Cr₆Zr₇ [R3̄m]
functional: MACE-MPA-0 (machine-learned potential)
C44: 28.24 GPa
isotropic Poisson ratio (VRH): 0.382
polycrystalline P-wave velocity: 4.633 km/s
aggregate shear-wave velocity VS: 2.028 km/s
Debye temperature from elastic constants: 260.4 K

PdRhP [P4/nmm]
functional: SevenNet-l3i5 (machine-learned potential)
C44: 18.95 GPa
isotropic Poisson ratio (VRH): 0.419
polycrystalline P-wave velocity: 5.042 km/s
aggregate shear-wave velocity VS: 1.883 km/s
Debye temperature from elastic constants: 260.0 K

PdCo₂CrN [P4/mmm]
functional: PET-OMat-S (machine-learned potential)
C44: 80.98 GPa
isotropic Poisson ratio (VRH): 0.272
polycrystalline P-wave velocity: 5.788 km/s
aggregate shear-wave velocity VS: 3.237 km/s
Debye temperature from elastic constants: 481.5 K

GaHfS₂ [R3̄m]
functional: MACE-MPA-0 (machine-learned potential)
C44: 5.89 GPa
isotropic Poisson ratio (VRH): 0.217

MnCaF₆ [R3̄]
functional: PBEsol
C44: 28.65 GPa
highest spin moment of any atom: 2.683 Bohr magnetons
polycrystalline P-wave velocity: 3.279 km/s
aggregate shear-wave velocity VS: 2.264 km/s
Debye temperature from elastic constants: 301.8 K

Zr2Ni3Si4 [P-3m1]
functional: MACE-MPA-0 (machine-learned potential)
C44: 36.32 GPa
isotropic Poisson ratio (VRH): 0.357
polycrystalline P-wave velocity: 5.624 km/s
aggregate shear-wave velocity VS: 2.650 km/s
Debye temperature from elastic constants: 356.6 K

PtSnZrS₆ [P3m1]
functional: PET-MAD-S 1.6+D3(BJ) (machine-learned potential)
C44: 13.73 GPa
isotropic Poisson ratio (VRH): 0.240

Mo₅Ta₂Ti [I4/mmm]
functional: EAM (force field)
C44: 103.8 GPa
isotropic Poisson ratio (VRH): 0.312
polycrystalline P-wave velocity: 5.573 km/s
aggregate shear-wave velocity VS: 2.916 km/s
Debye temperature from elastic constants: 383.0 K

LaMnAl6 [P4/mmm]
functional: HSE06
remark: doubtful
C44: 39.85 GPa
isotropic Poisson ratio (VRH): 0.264
polycrystalline P-wave velocity: 5.785 km/s
aggregate shear-wave velocity VS: 3.275 km/s
Debye temperature from elastic constants: 400.3 K

SnRuLa [P4/nmm]
functional: PET-MAD-S 1.6 (machine-learned potential)
C44: 18.63 GPa
isotropic Poisson ratio (VRH): 0.292

AlCu₃Ag₃ [R3m]
functional: EAM (force field)
C44: 31.41 GPa
isotropic Poisson ratio (VRH): 0.361
polycrystalline P-wave velocity: 4.335 km/s
aggregate shear-wave velocity VS: 2.020 km/s
Debye temperature from elastic constants: 273.9 K

SnOsTaLi [F4̄3m]
functional: optB88-vdW
C44: 103.0 GPa
isotropic Poisson ratio (VRH): 0.308
polycrystalline P-wave velocity: 4.664 km/s
aggregate shear-wave velocity VS: 2.457 km/s
Debye temperature from elastic constants: 324.1 K